Simulation summary

Crystal, Symmetry, expt., Functional, Frequency of the strongest IR mode [cm⁻¹], Integrated intensity of the strongest infrared absorption band [km/mol], sum of infrared (IR) band intensities [km/mol], Maximum polar-mode LO frequency ω_LO [cm⁻¹]
K3CrO4 (potassium chromium oxide), Fmm2, -, r2SCAN+U and HSE06, 773, 977, 3563, 866
cinnabar-type HgSe, P3221, HgSe (F-43m): zone-centre LO phonon = 180 cm⁻¹, r2SCAN+rVV10 and r2SCAN, 71, 63.1, 274, 231
Fe(SeO4)F, C2/c, -, r2SCAN+U and HSE06, 853, 1134, 5132, 975
hexagonal YMnO3, P6_3cm, -, r2SCAN+U and HSE06, 245, 1299, 4762, 774
Cs3Mo2Br9 (cesium molybdenum bromide), P6_3/mmc, -, r2SCAN+U+rVV10 and HSE06, 243, 348, 798, 255
CsGdS2 (cesium gadolinium sulfide), P6_3/mmc, -, r2SCAN+rVV10 and HSE06, 173, 1123, 1446, 288
K2Fe(SO4)2·2H2O, P-1, -, r2SCAN+U and HSE06, 1042, 1506, 12889, 3628
RbAuI3 (rubidium gold iodide), C2/m, -, r2SCAN+rVV10 and r2SCAN, 71, 30.1, 157, 195